CaSb<sub>2</sub> (calcium diantimonide) [P2<sub>1</sub>/m] by PBE => electronic density of states near the Fermi level (within about 0.2 eV) 0.341 states/eV per atom
ordered Ge<sub>0.125</sub>Si<sub>0.875</sub> [R3], neutral Ge<sub>Si</sub> (site 2 of 3), 32-atom cell, Ge-rich growth conditions by PET-OMAD-S (machine-learned potential) => E<sub>form</sub> 0.17 eV